Computed values

## bare monoclinic HfO2(-111), reaction InMe3 → InMe2* + Me* (dissociative adsorption), 1.31 nm² cell
r²SCAN+rVV10 results
zero-point correction to the adsorption energy of the unreacted molecule: 0.01 eV
zero-point correction to the energy of reaction, from isolated reactants to the product: 0.00 eV

## tetragonal HfSiO4 in I4_1/amd, Pd interstitial migration, path: the lowest for long-range travel along one line, charge +2
r2SCAN results
remark: not checked against measurements
migration barrier at a hydrostatic volumetric strain of -1.5%: 0.885 eV
migration barrier at a hydrostatic volumetric strain of +1.5%: 0.875 eV
activation energy for migration under -2% biaxial strain in the (001) plane: 0.948 eV
activation energy for migration under +2% biaxial strain in the (001) plane: 0.807 eV
lowest migration barrier over all orientations with uniaxial stress along [100] giving -1% strain: 0.912 eV
lowest migration barrier over all orientations with uniaxial stress along [100] giving +1% strain: 0.877 eV

## O vacancy near the a-Al2O3/c-In2O3(001) (bixbyite) interface, a-Al2O3 side, 3.1 Å from interface 2, site with 3 Al nearest neighbors
HSE06 results
remark: one site in one model
net spin magnetic moment in charge state 0: 0.00 Bohr magnetons
shortest Al–Al internuclear distance across the vacancy with defect charge q = 0: 2.82 Å

## α-cristobalite SiO2(101) with 4.9 single silanols per nm², gain peak (mostly the O-H stretch of hydrogen-bonded OH bonded to Si; the lower in wavenumber of 2 such) in the infrared difference spectrum (after less before, reacting groups only, field normal to the surface, 20 cm-1 line width) of the step Sn-O-H* + HfCl4 → Sn-O-HfCl3* + HCl (earlier: SnCl4 binds at O-H and loses Cl as HCl, then H2O replaces the grafted group's Cl with OH, releasing HCl (three times)), 1.6 nm² cell
r²SCAN+rVV10 results
remark: not checked against measurements; the product may have lower forms
per-cell gain in infrared absorption intensity, given as that of one equally tall line: 99 km/mol

## the transition state of the gas-phase abstraction Sc(N(CH3)2)3 + H → Sc(CH3NCH2)(N(CH3)2)2 + H2, doublet path
ωB97X-D3(BJ) results
C-H distance (breaking bond): 1.27 Å
order of the breaking carbon-hydrogen bond from Mayer analysis: 0.58
incipient H–H bond length: 1.27 Å
Mayer bond order of the forming H-H bond: 0.27

## NH2/NH-terminated β-Si3N4(10-10) (4.5 and 4.5 nm⁻², respectively), surface unit cell of 1.32 nm²
HSE06//r²SCAN+rVV10 results
highest occupied energy level in the top half of the slab with respect to vacuum: -5.43 eV
conduction band minimum of the slab's upper half relative to vacuum: -0.76 eV

## Ta2AlC in P63/mmc, Na migration by the interstitial mechanism
optB86b-vdW on r²SCAN geometries results
remark: not checked against measurements
migration barrier within the (001) plane: 0.19 eV
upper limit on the migration energy for diffusion in all three dimensions: 8.28 eV
highest saddle-point energy along the Na diffusion path relative to bulk Na: 4.82 eV

## ligand-exchange reaction BCl3 + Si(CH3)3[N(CH3)2] → BCl2N(CH3)2 + SiCl(CH3)3 in the gas phase
ωB97X-D3(BJ) results
entropy of activation at 298 K and 1 bar (singlet pathway, from separated reactants): -215.8 J/(mol K)
change in zero-point energy on going from the free reactants to the singlet transition state: 12.3 kJ mol⁻¹

## B diffusion along the coincidence interface of Rh(111) with TiN(001), near-coincidence 16:11 cell, rotated through 4.3°, TiN layer under 2.4% and -0.8% in-plane strain
PBEsol results
remark: the same calculation in r2SCAN missed its lab check; an idealized interface
E_segr vs the solute in its ground-state site in bulk Rh (<0 = bound): -1.23 eV

## Ru(10-10) at a terrace loading of 4.4 F/nm², etch step *RuF2 + *F → RuF3(g) (the Ru is an adatom, and takes F from the terrace), surface unit cell of 0.92 nm²
rev-vdW-DF2//r²SCAN+rVV10 results
remark: not checked against measurements; its electronic state is in doubt; r2SCAN+rVV10's magnetism here may be an artefact
activation barrier: 0.09 eV
energy barrier of the back reaction from the adsorbed products: 0.05 eV

## aqueous-phase oxidation of SiHF-Si at its Si-Si bond (edge site, H-passivated Si10 cluster, (100) model) by H2O2 with HF, alternative pathway (not the lowest found), one-step oxidation, +3 explicit H2O, 1 M etchant preassociated
PBE0-D3(BJ)/SMD//B3LYP-D4 results
remark: this method missed its lab check
overall free-energy barrier ΔG‡ (25 °C, largest climb from the reactants or any earlier minimum): 85.5 kJ mol⁻¹

## Nb substitutional at the In site of freestanding single-layer InSe
HSE06 results
remark: such sites, shapes and spins missed their lab check
net spin magnetic moment (q = 0): 2 Bohr magnetons
d_min(Nb–Se) in charge state 0: 2.53 Å
net Bader charge of Nb in the 0 charge state: 1.27 e
net spin magnetic moment (q = -1): 3 Bohr magnetons
d_min(Nb–Se) in charge state -1: 2.55 Å
net Bader charge of Nb in the -1 charge state: 1.08 e